[LAK on r²SCAN geometries] amorphous Ga-Zn oxide (Ga:Zn = 1:1), O atom (bonded to 2 Ga and 1 Zn; 2.65 Å from the defect) at an O vacancy holding one H (charge -1; as H on metal; the missing O was bonded to 2 Ga and 2 Zn; nearest metals Ga at 1.7 Å, Zn at 2.1 Å, Ga at 2.3 Å, Zn at 2.4 Å and Zn at 2.8 Å) (remark: such values missed their lab check; a learned potential made the glass; it may ionize in a larger cell; metals trap two of the electrons; the sign means little, as η is near 1): quadrupole coupling C_Q of ¹⁷O = -4.12 MHz
[LAK on r²SCAN geometries] amorphous 1:4:1 indium-gallium-zinc oxide, O atom (of a hydroxyl; neighbours Ga at 1.97 Å (which has 4 O), Ga at 1.97 Å (5 O); H at 0.983 Å; 0.98 Å from the defect) at interstitial H (charge +1; as a hydroxyl; nearest metals Ga at 2.4 Å, Ga at 2.4 Å, Ga at 2.7 Å, In at 3.1 Å and Ga at 3.1 Å) (remark: such values missed their lab check; a learned potential made the glass): quadrupole coupling C_Q of ¹⁷O = 7.48 MHz, field-gradient asymmetry η = 0.38
[HSE06 on r²SCAN geometries] amorphous 2:3:1 indium-gallium-zinc oxide, O atom (bonded to 2 In, 1 Ga and 1 Zn; 2.52 Å from the defect) at interstitial H (charge -1; as H on metal; nearest metals Ga at 1.9 Å, Ga at 2.0 Å, In at 2.0 Å, Zn at 2.6 Å and In at 3.3 Å) (remark: such values missed their lab check; a learned potential made the glass; usually not the lowest form at this charge): quadrupole coupling C_Q of ¹⁷O = -1.60 MHz
[LAK on r²SCAN geometries] a-In-Zn-O (cation ratio In:Zn = 5:1), O atom (bonded to 4 In; 2.76 Å from the defect) at interstitial H (charge +1; as a hydroxyl; nearest metals Zn at 2.3 Å, Zn at 2.3 Å, In at 2.5 Å, In at 2.6 Å and In at 2.7 Å) (remark: such values missed their lab check; a learned potential made the glass; the sign means little, as η is near 1): quadrupole coupling C_Q of ¹⁷O = -2.42 MHz
[LAK on r²SCAN geometries] amorphous Ga-Zn oxide (Ga:Zn = 2:1), O atom (bonded to 3 Ga at 1.87 to 1.92 Å), defect-free, quenched sample 6 (remark: such values missed their lab check; a learned potential made the glass): quadrupole coupling C_Q of ¹⁷O = 6.26 MHz
[LAK on r²SCAN geometries] a-In-Ga-O (cation ratio In:Ga = 1:2), O atom (bonded to 1 In and 2 Ga; 3.19 Å from the defect) at interstitial H (charge -1; as a hydroxyl; nearest metals Ga at 2.5 Å, In at 2.7 Å, Ga at 2.8 Å, Ga at 3.0 Å and In at 3.1 Å) (remark: such values missed their lab check; a learned potential made the glass; metals trap two of the electrons, and in HSE06 such forms are almost never as stable as charge +1): quadrupole coupling C_Q of ¹⁷O = 4.23 MHz
[LAK on r²SCAN geometries] a-Ga-Zn-O (cation ratio Ga:Zn = 5:1), O atom (bonded to 3 Ga at 1.85 to 1.89 Å) (the 3rd highest in coupling of 4 such), defect-free, melt-quenched sample 8 (remark: such values missed their lab check; a learned potential made the glass): quadrupole coupling C_Q of ¹⁷O = 5.44 MHz
[HSE06 on r²SCAN geometries] a-Ga-Zn-O (cation ratio Ga:Zn = 1:5), O atom (bonded to 4 Zn; 3.78 Å from the defect) at interstitial H (charge +1; as a hydroxyl; nearest metals Zn at 2.4 Å, Zn at 2.6 Å, Zn at 3.1 Å, Ga at 3.1 Å and Zn at 3.1 Å) (remark: such values missed their lab check; a learned potential made the glass; the sign means little, as η is near 1): quadrupole coupling C_Q of ¹⁷O = 1.54 MHz
[r²SCAN with semicore states] a-In-Zn-O (cation ratio In:Zn = 1:3), O atom (bonded to 4 Zn at 1.97 to 2.00 Å), defect-free, melt-quenched sample 7 (remark: such values missed their lab check; a learned potential made the glass): quadrupole coupling C_Q of ¹⁷O = -2.08 MHz
[LAK on r²SCAN geometries] a-In-Ga-O (cation ratio In:Ga = 3:1), O atom (bonded to 2 In and 1 Ga at 1.84 to 2.21 Å), defect-free, melt-quenched sample 5 (remark: such values missed their lab check; a learned potential made the glass): quadrupole coupling C_Q of ¹⁷O = 3.88 MHz
[r2SCAN meta-GGA] a-Ga2O3, O atom (bonded to 3 Ga; 2.24 Å from the defect) at an O vacancy (charge +2; the missing O was bonded to 3 Ga; nearest metals Ga at 1.7 Å, Ga at 2.1 Å, Ga at 2.8 Å, Ga at 3.1 Å and Ga at 3.6 Å) (remark: such values missed their lab check; a learned potential made the glass; includes a lasting rearrangement of the glass; the sign means little, as η is near 1): quadrupole coupling C_Q of ¹⁷O = 3.69 MHz, field-gradient asymmetry η = 0.99
[r2SCAN meta-GGA] amorphous 4:1:1 indium-gallium-zinc oxide, O atom (of a hydroxyl; neighbours In at 2.21 Å (which has 6 O), In at 2.25 Å (6 O), In at 2.30 Å (6 O); H at 1.018 Å; 1.02 Å from the defect) at interstitial H (charge +1; as a hydroxyl; nearest metals In at 2.5 Å, In at 2.6 Å, In at 2.6 Å, In at 2.7 Å and Ga at 2.8 Å) (remark: such values missed their lab check; a learned potential made the glass): quadrupole coupling C_Q of ¹⁷O = -3.57 MHz, field-gradient asymmetry η = 0.70
[r2SCAN meta-GGA] amorphous 2:1:3 indium-gallium-zinc oxide, O atom (bonded to 1 In and 3 Zn; 2.81 Å from the defect) at an O vacancy holding two H (charge 0; as two H on metals; the missing O was bonded to 3 In and 1 Zn; nearest metals In at 2.0 Å, In at 2.1 Å, Zn at 2.5 Å, In at 2.6 Å and Zn at 3.2 Å) (remark: such values missed their lab check; a learned potential made the glass): quadrupole coupling C_Q of ¹⁷O = 2.79 MHz, field-gradient asymmetry η = 0.55
[r2SCAN meta-GGA] a-In-Ga-O (cation ratio In:Ga = 1:1), O atom (bonded to 1 In and 2 Ga; 3.61 Å from the defect) at interstitial H (charge +1; as a hydroxyl; nearest metals Ga at 2.4 Å, Ga at 2.5 Å, Ga at 2.5 Å, Ga at 2.6 Å and In at 3.2 Å) (remark: such values missed their lab check; a learned potential made the glass; the sign means little, as η is near 1): quadrupole coupling C_Q of ¹⁷O = 5.19 MHz, field-gradient asymmetry η = 0.94
[LAK on r²SCAN geometries] amorphous InGaZnO4 (cooled at 3 K/ps), O atom (bonded to 1 In, 1 Ga and 1 Zn; 2.39 Å from the defect) at an O vacancy with one H 3.4 Å away (charge -1; as H on metal; the missing O was bonded to 2 Ga and 2 Zn; the metals nearest to the vacant site are Zn at 1.3 Å, Zn at 1.6 Å, Ga at 2.3 Å, In at 2.8 Å and Ga at 3.2 Å) (remark: such values missed their lab check; a learned potential made the glass; it may ionize in a larger cell; metals trap two of the electrons, and in HSE06 such forms are almost never as stable as charge +1): quadrupole coupling C_Q of ¹⁷O = -3.67 MHz
[LAK on r²SCAN geometries] amorphous In-Ga-Zn oxide (In:Ga:Zn = 1:2:1), O atom (bonded to 2 Ga and 1 Zn; 2.55 Å from the defect) at an O vacancy holding two H (charge 0; as two H on metals; the missing O was bonded to 2 Ga and 1 Zn; nearest metals Zn at 1.7 Å, Ga at 1.9 Å, Ga at 2.1 Å, Ga at 3.1 Å and Zn at 3.3 Å) (remark: such values missed their lab check; a learned potential made the glass): quadrupole coupling C_Q of ¹⁷O = 5.70 MHz